DFT results

When an O atom (bonded to 1 In, 1 Ga and 1 Zn; 3.15 Å from the defect) at an O vacancy holding one H (charge +1; as H on metal; the missing O was bonded to 2 In and 2 Zn; nearest metals Zn at 1.9 Å, In at 2.0 Å, In at 2.4 Å, Zn at 2.5 Å and Zn at 3.8 Å) in InGaZnO₄ (amorphous) is calculated with HSE06 on r²SCAN geometries (remark: such values missed their lab check; a learned potential made the glass), the nuclear quadrupole coupling constant C_Q of ¹⁷O is 5.26 MHz.
When Si(nPr)(OMe)3 adsorbed on amorphous SiO2 with 4.1 OH per nm² (coverage 0.69 per nm², intact) is calculated with r²SCAN+rVV10 (remark: one small patch, and a learned potential made the glass; the surface is metastable, as it has a lower form), the substrate deformation energy E_def,sub is 0.16 eV, the E_def(adsorbate) is 0.15 eV, the interaction energy of the deformed adsorbate and surface is -1.72 eV and the adsorption energy contribution from nonlocal vdW correlation is -0.58 eV.